Computed values

According to rev-vdW-DF2//r²SCAN+rVV10, the reaction RuO4 → RuO3* + O* on bare tetragonal W2N(001), of the β-Mo2N type (A = 1.46 nm² per cell) (remark: not checked against measurements; a structure isn't fully relaxed; its electronic state is in doubt; other bonds change too; the product is barely a minimum; the slab has a lower form) has a reaction energy (from the separated reactants to the adsorbed products) of -9.09 eV.

At the rev-vdW-DF2//r²SCAN+rVV10 level, the etch reaction ZrF4(s) + CH3CN(g) → ZrF4(CH3CN)(g) of bulk ZrF4 (C2/c) (remark: only r2SCAN+rVV10 has a lab check's verdict) shows an overall reaction energy per atom removed of 1.18 eV.

According to HSE06, self-trapped holes (a peroxide at charge +2) in amorphous Ga-Zn oxide (Ga:Zn = 1:5) (on atoms within a few Å of an O site at the top of the valence band, originally bonded to Zn at 1.93 Å, Zn at 2.01 Å, Zn at 2.04 Å, Zn at 2.08 Å) (remark: a learned potential made the glass; not checked against measurements, and a related check on crystals missed; one site in one model) has a transition level below conduction band (+2/0) of 1.96 eV and a transition level above valence band (+2/0) of 0.57 eV.

At the transition-state theory on optB88-vdW//r²SCAN+rVV10 level, the reaction Si-H* + MoO2Cl2 → Si-(MoO2Cl2·H)* on 4H-SiC(0001) slab with every top-layer silicon atom terminated by one hydrogen atom (0.98 nm² periodic slab, gas held at 10 Pa) (remark: r2SCAN+rVV10 missed its lab check on sticking probabilities; on the hexagonally stacked one of this polytype's two terraces) shows a Arrhenius activation energy of the reaction from the adsorbed state (250 °C) of 1.14 eV, a log10 of the rate constant of the reaction from the adsorbed state in s⁻¹ (250 °C) of 0.6, a log10 of the reverse rate constant in s⁻¹ (250 °C) of -1.7 and a log10 of the forward rate per site in s⁻¹, ignoring the reverse reaction (250 °C) of -8.7.

According to HSE06 on r²SCAN+rVV10 geometries, a free-standing (001) film of 6 cation layers cut from polar orthorhombic (Pca21) HfO2 (polar axis c, with 1 × (Cl⁻ added on the positive face and H⁺ added on the negative face) per 26 Å² cell) (remark: not checked against measurements; sensitive to the arrangement of H; the k-mesh can miss a band edge) has an ionisation energy (polarization's positive face) of 7.60 eV, an ionisation energy (polarization's negative face) of 7.14 eV, an electron affinity (polarization's positive face) of 2.65 eV, an electron affinity (polarization's negative face) of 2.20 eV and a theoretical band gap (counting any surface states) of 5.0 eV.

At the r²SCAN with HSE06 band edges + a polaron self-interaction correction level, Zn on Al's site in alpha-Al2O3 (R-3c) (remark: may be too deep; the host's gap may be too narrow; this method missed its lab check) shows a transition level above valence band (0/-1) of 2.03 eV and a transition level below conduction band (0/-1) of 6.08 eV.

According to r²SCAN, the Σ73 (830)[001] symmetric tilt grain boundary in fcc Cu has a shortest Cu-Cu distance of 2.25 Å.

At the r²SCAN with semicore states level, a Zn atom (bonded to 4 O at 1.84 to 2.26 Å) in amorphous In-Ga-Zn oxide (In:Ga:Zn = 1:1:2) (defect-free, quenched sample 2) (remark: such values missed their lab check; a learned potential made the glass) shows a quadrupole coupling C_Q of ⁶⁷Zn of -40.8 MHz.

According to transition-state theory on optB88-vdW//r²SCAN+rVV10, the reaction Mo(cht)(CO)3 → C10H7MoO3* + H* (by C-H scission; Mo(cht)(CO)3 = tricarbonyl(cycloheptatriene)molybdenum) on Cu2O(100) with 5.6 bridging OH per nm² (a model of copper's native oxide) (1.43 nm² cell, gas at 10 Pa) (remark: r2SCAN+rVV10 missed its lab check on sticking probabilities; with estimated vibrations) has a log10 of the rate constant of the reaction from the adsorbed state in s⁻¹ (250 °C) of -2.8.

According to r²SCAN, an In atom (neighbours O at 2.02, 2.08, 2.13, 2.25 and 2.30 Å; nearest metal Zn at 2.98 Å; 5.04 Å from the defect) at an O vacancy (charge +1; the missing O was bonded to 1 In, 1 Ga and 1 Zn; nearest metals Ga at 1.9 Å, Zn at 2.3 Å, In at 2.5 Å, Zn at 3.2 Å and In at 3.4 Å) in a-InGaZnO4 (remark: a learned potential made the glass; it may ionize in a larger cell; this form is never the stable one in HSE06) has a net s spin on the atom (in its PAW sphere) of 0.009 electrons, a net p spin on the atom (in its PAW sphere) of 0.004 electrons and a net d spin on the atom (in its PAW sphere) of 0.001 electrons.

According to LDA on r²SCAN+rVV10 geometries, a free-standing (110) film of 8 cation layers cut from tetragonal (P42/nmc) Hf0.5Zr0.5O2 (indexed on a 3.6 × 3.6 × 5.2 Å cell, Hf and Zr in alternate planes, with 2 × (O replaced by 2 F) on each face per 26 Å² cell) (remark: not checked against measurements) has an energy of the crystal that it was cut from relative to the bulk monoclinic (P21/c) phase of 84.7 meV per cation.

According to ωB97M-V//ωB97X-D3(BJ), the gas-phase ion-pair formation e⁻ + BeO → Be⁺ + O⁻ + e⁻ (remark: not checked against measurements) has a thermochemical threshold energy at 0 K of 12.04 eV.

At the rev-vdW-DF2//r²SCAN+rVV10 level, the reaction SiH2Cl2(g) → SiH2Cl* + Cl* (dissociative adsorption) at the two atoms of one dimer (bare Si and bare Si) on Si(001) 2×1 surface, H-terminated away from the reaction site, with one Sb atom immediately beneath the site (A = 2.36 nm² per surface cell) (remark: not checked against measurements) shows an adsorption energy before reaction (negative if bound) of -0.38 eV and a reaction energy (from the separated reactants to the product) of -1.44 eV.

According to LAK on r²SCAN geometries, Lu-doped In2O3 (Ia-3, 9.5×10²⁰ cm⁻³, 3.12% of In sites substituted) (r2SCAN cell dimensions of the dopant-free crystal, periodic neutral dopants on 6-coordinate sites with O ligands, local point group 2, spin-orbit effects excluded) (remark: the same calculation in HSE06 missed its lab check; another form is close in energy, and other methods may prefer it) has a theoretical change in the band gap on doping (between the host-like band edges) of 0.091 eV.

According to rev-vdW-DF2, HCN adsorbed on Al3Sc(111) exposing both Al and Sc atoms (remark: this method missed its lab check) has an adsorption energy (negative if bound) of -1.74 eV and a formation energy (against CH4(g), NH3(g) and H2(g)) of 1.47 eV.

At the r²SCAN+rVV10 level, Hf(OEt)4 adsorbed on Mo(110), with half a layer of O in threefold hollows (2×1) (intact molecule, surface coverage 0.55 nm^-2) (remark: not checked against measurements; counts from the monomer, though the vapour can be largely dimers) shows an adsorption energy (negative if bound) of -3.18 eV.

At the scalar-relativistic ωB97M-V level, an isolated neutral Be–V atom pair (pair energy minus the sum of the isolated-atom energies, lowest state found) (remark: not checked against measurements) shows an interaction energy (0.7 Å apart) of 86.43 eV, an interaction energy (0.8 Å apart) of 50.99 eV, an interaction energy (0.9 Å apart) of 30.25 eV, an interaction energy (1 Å apart) of 18.48 eV, an interaction energy (1.1 Å apart) of 11.92 eV and an interaction energy (1.2 Å apart) of 8.250 eV.

At the ωB97M-V//ωB97X-D3(BJ) level, the gas-phase reaction FeO⁻ → Fe⁻ + O (remark: not checked against measurements; unsure, as CCSD(T) disagrees; spin-contaminated) shows a dissociation energy at 0 K of 5.29 eV.

According to transition-state theory on optB88-vdW//r²SCAN+rVV10, the reaction Ru(acac)2(CO)2 → Ru(acac)2(CO)* + CO* (Ru(acac)2(CO)2 = bis(acetylacetonato)dicarbonylruthenium) at a full inhibitor layer of aniline (bound by aniline → C6H6N* + ½ H2; 1.9 per nm²), less one molecule per cell, on bare Ru(0001) surface (1.57 nm² periodic slab, gas held at 10 Pa) (remark: not checked against measurements; with estimated vibrations) has a Arrhenius activation energy of the reaction from the adsorbed state (250 °C) of 0.15 eV, a log10 of the rate constant of the reaction from the adsorbed state in s⁻¹ (250 °C) of 11.6, a log10 of the reverse rate constant in s⁻¹ (250 °C) of 6.6 and a log10 of the reaction probability per collision (250 °C) of 0.0.

According to r²SCAN+rVV10, the reaction O-H* + (O)2HfCl2* → (O)3HfCl* + HCl (later ligand exchange; following O-H* + HfCl4 → O-HfCl3* + HCl and then O-H* + O-HfCl3* → (O)2HfCl2* + HCl; the grafted Hf is bonded to two O and one OH of the surface) on amorphous SiO2 with 4.1 OH per nm² (1.45 nm² cell) (remark: not checked against measurements; one patch of a glass that a learned potential made) has a reaction energy (to the separated products) of 1.32 eV, a reaction energy (to the adsorbed products, before desorption) of 0.66 eV and a desorption energy of the gaseous product of 0.65 eV.

According to PBE0-D3(BJ)//ωB97X-D3(BJ), the gas-phase dissociation NbCl4(NHMe) → NbCl3(NHMe) + Cl (remark: not checked against measurements) has a bond dissociation energy at 0 K of 3.01 eV.

At the HSE06 + Boltzmann transport with a constant mean free path level, Ni2CuSn (Fm-3m) (r2SCAN structure) (remark: the same calculation in r2SCAN missed its lab check; the lattice has imaginary phonons at 295 K in one or more functionals) shows an apparent carrier density from the size of the mean Hall coefficient at 295 K of 67.1 ×10²² cm⁻³ and a Hall mobility at 295 K per nm of mean free path of 0.131 cm²/(V s).

According to r²SCAN with spin–orbit coupling + Boltzmann transport with a constant mean free path, Ca3Ir4Si4 (I-43m, cubic) (r2SCAN-relaxed structure) (remark: the same calculation in r2SCAN missed its lab check) has an apparent carrier density from the size of the mean Hall coefficient at 295 K of 4.95 ×10²² cm⁻³ and a Hall mobility at 295 K per nm of mean free path of 0.355 cm²/(V s).

At the r²SCAN on r²SCAN+rVV10 geometries level, one He atom in Nb2O5 (amorphous) (remark: not checked against measurements; a learned potential made the glass) shows a solution energy at the lowest site (from the free gas, negative if bound, median over 5 cells) of 0.02 eV.